{"compound": "La4Cu5Sb8", "space_group": "P4mm", "method": "r²SCAN, from the optical spectrum", "intraband plasma energy ħω_p [eV]": 4.42}